DFT results

GGA-PBE predicts that a (111)-cut slab of Fe (slab thickness of about 10 Å) (remark: doubtful) has a work function Φ of 5.35 eV.